| Compound | Symmetry | Method | Remark | E_f [eV per atom] |
|---|---|---|---|---|
| PdAg2Sn4 | R-3m | r²SCAN | - | -0.06 |
| Ta3VSn4 | Amm2, orthorhombic | PET-OMat-S (machine-learned potential) | - | 0.06 |
| Zr2SSe2Te | P3m1, trigonal | HSE | doubtful: it includes the strain energy of another functional's geometry | -1.47 |
| Hg3Zn3S4Te2 | Cm, monoclinic | DFT-LDA | doubtful: it includes the strain energy of another functional's geometry | -0.40 |